| Formula | Symmetry | Method | Formation energy [eV per atom] |
|---|---|---|---|
| KAgInF₆ | C2 | r²SCAN | -2.35 |
| Na₂SbB₃O₈ | P2₁/c | r²SCAN | -2.29 |
| ScCrMn | Amm2 | r²SCAN | -0.03 |
| K₆BaO₄ | P6₃mc | r²SCAN | -1.42 |
| MgRu₂As₂ | I4/mmm | r²SCAN | -0.35 |
| Sr₂Pd₄BiSb₃ | P4̄m2 | r²SCAN | -0.79 |
| La8CoNi2Ru | P2/m | r²SCAN | -0.14 |
| MgRhZn₂ | P4/mmm | r²SCAN | -0.36 |
| Hf₄CoGa | I422 | r²SCAN | -0.28 |
| TiNiPdGa | F4̄3m | r²SCAN | -0.57 |
| C₃H₅NS₂ | P1̄ | r2SCAN+rVV10 | -0.08 |
| CsTl₂CuBr₅ | I4/mcm | r2SCAN+rVV10 | -1.02 |
| Na₃Ca₂PuO₆ | C2/m | r2SCAN+U | -2.73 |
| BaGaON | Pca2₁ | r²SCAN | -1.64 |
| La5Mg4Al4 | I4/m | r²SCAN | -0.27 |
| VMn₂Co₅ | I4/mmm | r²SCAN | -0.12 |